First-principles data

At the r²SCAN level, ScBC (space group Pmmm, orthorhombic) shows an enthalpy of formation of -0.59 eV/atom. At the GGA-PBEsol level, Au2CdSn7 (space group R3m) shows an enthalpy of formation of -0.05 eV/atom.